At the GGA-PBEsol level, the triclinic Zn2CuAs2O8(001) surface (P-1, No. 2) (12.6 Å thick film) shows a largest spin moment on one atom of 0.602 μB. At the r²SCAN level, a neutral Cd vacancy in cubic perovskite CdRbF3 (simulation box of 40 atoms) shows a largest spin moment on one atom of 0.105 μB. At the r²SCAN level, a neutral Ge vacancy (site 1 of 5) in SiGe5N8 (Pm) (28-atom cell) (remark: doubtful) shows a largest spin moment on one atom of 0.644 μB. At the HSE06 level, cubic FeTiSr2O6 (Fm-3m, No. 225) shows a largest spin moment on one atom of 3.545 μB. At the mBJ level, neutral interstitial As in rhombohedral Al2PAs (R3m, No. 160) (simulation box of 28 atoms) shows a largest spin moment on one atom of 0.225 μB. According to GGA-PBEsol, V substituting for Zr in cubic BaZrO3 (Pm-3m) (1 in 8) (remark: doubtful) has a largest spin moment on one atom of 0.901 μB. At the r²SCAN level, neutral interstitial Al in rhombohedral Al2Se3 (R3, No. 146) (simulation box of 40 atoms) shows a largest spin moment on one atom of 0.037 μB. At the LDA level, a B-for-C substitution in otavite (CdCO3) (doped with 12.5% boron) shows a largest spin moment on one atom of 0.160 μB. At the HSEsol level, monoclinic Ti2Cl3Br3 (Pm, No. 6) shows a largest spin moment on one atom of 0.000 μB. At the GGA-PBEsol level, trigonal CeY2H9 (P-3m1, No. 164) shows a largest spin moment on one atom of 0.825 μB. At the rev-vdW-DF2 level, a sheet of Cr4SO3Br4 shows a largest spin moment on one atom of 2.924 μB. At the optB88-vdW level, a (110) slab of ZnCuO2 (~8 Å thick ({110} of the parent tetragonal lattice), outermost Cu replaced by Mg) (remark: doubtful: the run may have ended in a false, metastable or unconverged electronic or spin state) shows a largest spin moment on one atom of 0.000 μB. According to rev-vdW-DF2, TiBr3 (R-3) has a largest spin moment on one atom of 0.855 μB. At the GGA-PBEsol level, rhombohedral SnTiNi2O6 (R3, No. 146) shows a largest spin moment on one atom of 1.515 μB. At the r²SCAN level, the rhombohedral CrKS2(11-20) surface (R-3m, No. 166) (5.4 Å thick film) shows a largest spin moment on one atom of 3.188 μB. According to GGA-PBE, a neutral N vacancy (site 1 of 2) in monoclinic Si4N4SO (Cm, No. 8) (simulation box of 30 atoms) has a largest spin moment on one atom of 0.141 μB. At the GGA-PBEsol level, the O3-type CrNaS2(11-20) surface (5.3 Å thick film) shows a largest spin moment on one atom of 2.632 μB. At the r²SCAN level, Fe substituting for Si (site 1 of 2) in LuSi2NbO8 (I-4m2) (1 in 6) shows a largest spin moment on one atom of 1.677 μB. According to GGA-PBE, the B20 CoGe(001) surface (P2_13, No. 198) (6.9 Å thick film) has a largest spin moment on one atom of 0.490 μB. According to GGA-PBE, the rhombohedral Co2Fe3(0001) surface (R-3m, No. 166) (4.1 Å thick film) has a largest spin moment on one atom of 2.701 μB. According to HSE06, hexagonal VTl2CS (P-6m2, No. 187) has a largest spin moment on one atom of 1.179 μB. According to GGA-PBE, Hg substituting for Al in In2AlN3 (P3m1) (1 in 4) has a largest spin moment on one atom of 0.077 μB. According to HSE06, a Sb-for-W substitution in 2H-WSe2 (1 out of 8) has a largest spin moment on one atom of 0.254 μB. At the GGA-PBE level, a Ba-for-Y substitution (site 1 of 3) in rhombohedral LuY3O6 (R3, No. 146) (1 out of 9) shows a largest spin moment on one atom of 0.159 μB.